1. HgTl, (110) film, about 11 Å thick, with Mg for the outermost Hg: HSE06 calculated energy gap 0.0 eV
2. Cu₂NiCo (R3m, no. 160), (112̄0) surface, film thickness 7.4 Å: PBEsol work function φ 4.5 eV